Calculated properties

formula, space group, system, functional, remark, isotropic ¹¹⁹Sn hyperfine coupling constant A_iso [MHz], anisotropic part (A∥ − a)/2 of the ¹¹⁹Sn hyperfine interaction [MHz]
rutile SnO2, "P4_2/mnm, no. 136", "N–N complex (N_{O}–N_{O}), charge +1, spin 1/2, about C1 symmetry, nucleus: Sn with 5 O at 2.05 to 2.10 Å and 1 N at 2.17 Å, 2.95 Å from the atom with the most spin", DD-PBE0 on HSE06 geometries, this charge is never the stable one; the isotropic part lacks core polarization, -448, -25.3